Simulation summary

- K2MnCr2S6 in C2/m: r²SCAN mean Mn spin magnetic moment including the spin polarization it induces 3 μB, mean Cr spin magnetic moment including the spin polarization it induces 3 μB
- Y3PdSn2 in Pnma: r²SCAN average atomic basin volume of yttrium from Bader analysis 18.4 Å3, average atomic basin volume of palladium from Bader analysis 26.1 Å3, average atomic basin volume of tin from Bader analysis 38.6 Å3
- NbMoNi6 in Pmm2: r²SCAN modulus of elasticity in shear 91.2 GPa, modulus of elasticity 243 GPa, transverse contraction ratio 0.33, crystal density 9.53 g cm⁻³, K 243 GPa, universal anisotropy index A^U 0.45
- C22H28CoN2O10 in P-1: r2SCAN+rVV10 spin splitting between the valence band edges 0.49 eV, conduction band edge splitting ΔEc between spin channels 0.00 eV